DFT results

According to MACE-MPA-0 (machine-learned potential), Rh2Cu2Zn3 (R-3m) has a volume of 13 Å³ per atom.